First-principles data

ωB97X-D3(BJ) run on the gas-phase insertion CrO2Cl2 + SiCl2 → CrO2(SiCl3)Cl (remark: a species has a lower, rearranged form) finished: separation in the product of the chromium and chlorine atoms whose bond was cleaved = 3.54 Å, Mayer bond order of the broken Cr-Cl bond in the product = 0.04, interatomic distance R(Cr-Si) of the newly created bond in the product = 2.37 Å, Mayer bond order of the product's new chromium–silicon bond = 0.80, interatomic distance R(Si-Cl) of the newly created bond in the product = 2.02 Å, Mayer bond order of the product's new silicon–chlorine bond = 1.25
ωB97X-D3(BJ) run on vapor-phase protolysis CrO2Cl2 + HN(CH3)2 -> CrO2(N(CH3)2)Cl + HCl finished: reacting Cr-Cl bond length in reactant 1 = 2.11 Å, Mayer bond order (MBO) of the reactive Cr–Cl bond in the first reactant = 1.05, Hirshfeld charge of Cr in the first reactant = 0.70 e, second reactant's reacting H–N bond length = 1.01 Å, MBO(H–N) for the reacting bond in the second reactant = 0.98
ωB97X-D3(BJ) run on vapor-phase protolysis CrO2Cl2 + (CH3)3CNH2 -> CrO2((CH3)3CNH)Cl + HCl finished: reacting Cr-Cl bond length in reactant 1 = 2.11 Å, Mayer bond order (MBO) of the reactive Cr–Cl bond in the first reactant = 1.05, Hirshfeld charge of Cr in the first reactant = 0.70 e, second reactant's reacting H–N bond length = 1.02 Å, MBO(H–N) for the reacting bond in the second reactant = 0.99